First-principles data

compound & case & functional & remark & result \\
\hline
amorphous mixed oxide of indium, gallium and zinc in the atomic proportions 2:1:3 & O atom (bonded to 1 In, 1 Ga and 1 Zn at 1.82 to 2.09 Å), quenched structure 7, no defects & HSE06 on r2SCAN geometries & such values missed their lab check; a learned potential made the glass & ¹⁷O C_Q 5.06 MHz \\
amorphous In-Ga-Zn oxide (In:Ga:Zn = 3:2:1) & O atom (bonded to 2 In and 2 Ga; 2.55 Å from the defect) at interstitial H (charge -1; as a hydroxyl; nearest metals Zn at 2.4 Å, Zn at 2.6 Å, Ga at 2.7 Å, In at 2.7 Å and In at 3.0 Å) & HSE06 on r2SCAN geometries & such values missed their lab check; a learned potential made the glass; metals trap two of the electrons, and in HSE06 such forms are almost never as stable as charge +1; includes a lasting rearrangement of the glass & ¹⁷O C_Q 3.68 MHz \\
amorphous In-Zn oxide (In:Zn = 1:2) & O atom (bonded to 2 In and 2 Zn; 2.52 Å from the defect) at an O vacancy with one H 2.4 Å away (charge -1; as H on metal; the missing O was bonded to 2 In and 2 Zn; the metals nearest to the vacant site are In at 1.8 Å, Zn at 2.2 Å, In at 2.4 Å, Zn at 2.4 Å and Zn at 3.5 Å) & LAK on r2SCAN geometries & such values missed their lab check; a learned potential made the glass; it may ionize in a larger cell; metals trap two of the electrons, and in HSE06 such forms are almost never as stable as charge +1; the sign means little, as η is near 1 & ¹⁷O C_Q 2.36 MHz \\
amorphous In-Zn mixed oxide with a molar In-to-Zn ratio of 2:1 & O atom (bonded to 2 In and 2 Zn at 1.99 to 2.32 Å), quenched structure 8, no defects & r2SCAN meta-GGA & such values missed their lab check; a learned potential made the glass & ¹⁷O C_Q 2.39 MHz; EFG asymmetry parameter η 0.16 \\
amorphous In-Ga mixed oxide with a molar In-to-Ga ratio of 3:1 & O atom (bonded to 2 In and 2 Ga; 2.84 Å from the defect) at interstitial H (charge -1; as H on metal; nearest metals Ga at 1.6 Å, In at 2.3 Å, In at 3.0 Å, Ga at 3.4 Å and In at 3.5 Å) & HSE06 on r2SCAN geometries & such values missed their lab check; a learned potential made the glass; usually not the lowest form at this charge; includes a lasting rearrangement of the glass & ¹⁷O C_Q -3.10 MHz \\
amorphous Ga-Zn mixed oxide with a molar Ga-to-Zn ratio of 2:1 & O atom (bonded to 1 Ga and 2 Zn at 1.80 to 1.96 Å), quenched structure 5, no defects & HSE06 on r2SCAN geometries & such values missed their lab check; a learned potential made the glass & ¹⁷O C_Q 5.07 MHz \\
amorphous mixed oxide of indium, gallium and zinc in the atomic proportions 3:1:1 & O atom (bonded to 3 In and 1 Zn; 3.52 Å from the defect) at interstitial H (charge -1; as a hydroxyl; nearest metals Zn at 2.4 Å, In at 2.6 Å, Ga at 2.6 Å, In at 2.7 Å and In at 2.9 Å) & HSE06 on r2SCAN geometries & such values missed their lab check; a learned potential made the glass; metals trap two of the electrons, and in HSE06 such forms are almost never as stable as charge +1; includes a lasting rearrangement of the glass & ¹⁷O C_Q 1.34 MHz \\
amorphous mixed oxide of indium, gallium and zinc in the atomic proportions 1:2:1 & O atom (bonded to 2 In and 1 Ga at 1.87 to 2.17 Å), quenched structure 7, no defects & HSE06 on r2SCAN geometries & such values missed their lab check; a learned potential made the glass & ¹⁷O C_Q 6.14 MHz \\
amorphous mixed oxide of indium, gallium and zinc in the atomic proportions 2:3:1 & O atom (bonded to 1 In and 3 Ga; 3.83 Å from the defect) at interstitial H (charge -1; as H on metal; nearest metals Ga at 1.5 Å, Ga at 2.5 Å, Ga at 2.7 Å, In at 2.9 Å and In at 3.2 Å) & LAK on r2SCAN geometries & such values missed their lab check; a learned potential made the glass; usually not the lowest form at this charge & ¹⁷O C_Q 4.35 MHz \\
amorphous mixed oxide of indium, gallium and zinc in the atomic proportions 1:3:2 & O atom (bonded to 2 In and 1 Zn; 3.26 Å from the defect) at an O vacancy (charge 0; the missing O was bonded to 1 In and 2 Zn; nearest metals Zn at 1.8 Å, In at 1.8 Å, Zn at 1.8 Å, In at 3.4 Å and In at 3.4 Å) & LAK on r2SCAN geometries & such values missed their lab check; a learned potential made the glass & ¹⁷O C_Q 4.96 MHz \\
amorphous Ga-Zn mixed oxide with a molar Ga-to-Zn ratio of 1:1 & O atom (bonded to 3 Ga; 2.94 Å from the defect) at interstitial H (charge -1; as a hydroxyl; nearest metals Zn at 2.2 Å, Zn at 2.4 Å, Ga at 2.5 Å, Ga at 3.0 Å and Ga at 3.0 Å) & LAK on r2SCAN geometries & such values missed their lab check; a learned potential made the glass; metals trap two of the electrons; includes a lasting rearrangement of the glass & ¹⁷O C_Q 5.95 MHz \\
amorphous Ga-Zn mixed oxide with a molar Ga-to-Zn ratio of 1:2 & O atom (bonded to 1 Ga and 3 Zn; 3.97 Å from the defect) at interstitial H (charge +1; as a hydroxyl; nearest metals Zn at 2.3 Å, Zn at 2.5 Å, Ga at 2.6 Å, Zn at 2.8 Å and Ga at 2.9 Å) & r2SCAN meta-GGA & such values missed their lab check; a learned potential made the glass; includes a lasting rearrangement of the glass & ¹⁷O C_Q -3.05 MHz; EFG asymmetry parameter η 0.43 \\
amorphous In-Ga-Zn oxide (In:Ga:Zn = 2:1:2) & O atom (bonded to 2 In, 1 Ga and 1 Zn at 1.85 to 2.58 Å), defect-free, quenched sample 6 & r2SCAN meta-GGA & such values missed their lab check; a learned potential made the glass & ¹⁷O C_Q 3.64 MHz; EFG asymmetry parameter η 0.69 \\
amorphous In$_{2}$O$_{3}$ & O atom (bonded to 3 In; to 4 In without the defect; 1.62 Å from the defect) at interstitial H (charge -1; as a hydroxyl; nearest metals In at 2.6 Å, In at 2.7 Å, In at 2.7 Å, In at 2.8 Å and In at 2.9 Å) & LAK on r2SCAN geometries & such values missed their lab check; a learned potential made the glass; it may ionize in a larger cell; metals trap two of the electrons, and in HSE06 such forms are almost never as stable as charge +1; includes a lasting rearrangement of the glass & ¹⁷O C_Q 3.49 MHz \\
amorphous In-Ga mixed oxide with a molar In-to-Ga ratio of 1:5 & O atom (bonded to 3 Ga; 2.55 Å from the defect) at interstitial H (charge -1; as H on metal; nearest metals Ga at 1.6 Å, Ga at 1.7 Å, Ga at 2.7 Å, Ga at 3.1 Å and Ga at 3.1 Å) & HSE06 on r2SCAN geometries & such values missed their lab check; a learned potential made the glass; usually not the lowest form at this charge & ¹⁷O C_Q 6.02 MHz \\
amorphous Ga-Zn mixed oxide with a molar Ga-to-Zn ratio of 5:1 & O atom (bonded to 1 Ga and 2 Zn; 3.24 Å from the defect) at interstitial H (charge -1; as a hydroxyl; nearest metals Ga at 2.3 Å, Ga at 2.4 Å, Ga at 2.4 Å, Zn at 2.7 Å and Ga at 3.1 Å) & LAK on r2SCAN geometries & such values missed their lab check; a learned potential made the glass; metals trap two of the electrons; includes a lasting rearrangement of the glass & ¹⁷O C_Q 4.65 MHz \\